Calculated properties

antimonselite (Sb2Se3), Mg_Sb defect, substitutional on Wyckoff letter c (multiplicity 4), selenium coordination number 6, mean neighbour distance 2.95 Å by r2SCAN+rVV10 => d_min(Mg–Se), q = +1 2.57 angstrom, displacement of Mg from the lattice site in charge state +1 0.73 angstrom, d_min(Mg–Se), q = -1 2.64 angstrom, displacement of Mg from the lattice site in charge state -1 0.25 angstrom